Calculations on the gas-phase dissociation SnMe3(iPr) → SnMe2(iPr) + CH3 with PBE0-D3(BJ)//ωB97X-D3(BJ) (remark: not checked against measurements) yield a bond dissociation energy at 0 K of 2.88 eV.
With B2GP-PLYP-D3(BJ)//ωB97X-D3(BJ), we obtain for the gas-phase dissociation CH2=CF → CF + CH2 (parent molecule: 1-fluorovinyl radical) (remark: not checked against measurements) a bond dissociation energy at 0 K of 5.30 eV.
Calculations on the gas-phase dissociation HfCp(NH2)2 → HfCp(NH2) + NH2 with B2GP-PLYP-D3(BJ)//ωB97X-D3(BJ) (remark: not checked against measurements) yield a bond dissociation energy at 0 K of 4.47 eV.
With ωB97M-V//ωB97X-D3(BJ), we obtain for the gas-phase dissociation Nb(OEt) → Nb + OEt (remark: not checked against measurements; a structure keeps a stray imaginary mode) a bond dissociation energy at 0 K of 4.11 eV.
Calculations on bond scission in a free WO(NH2)2 molecule to form WO(NH2) and NH2 with CCSD(T)//ωB97X-D3(BJ) (remark: not checked against measurements; some of this molecule's thresholds have a large triples correction) yield a bond dissociation energy at 0 K of 4.62 eV.
Calculations on the removal of one chlorine atom from an isolated ZrF3Cl molecule to leave ZrF3 with B2GP-PLYP-D3(BJ)//ωB97X-D3(BJ) (remark: not checked against measurements) yield a bond dissociation energy at 0 K of 5.10 eV.
With ωB97M-V//ωB97X-D3(BJ), we obtain for the gas-phase dissociation GaMe(nBu) → Ga(nBu) + CH3 (remark: not checked against measurements) a bond dissociation energy at 0 K of 1.43 eV.
With CCSD(T)//ωB97X-D3(BJ), we obtain for the gas-phase dissociation ZrCpH3 → ZrCpH2 + H (remark: not checked against measurements) a bond dissociation energy at 0 K of 3.11 eV.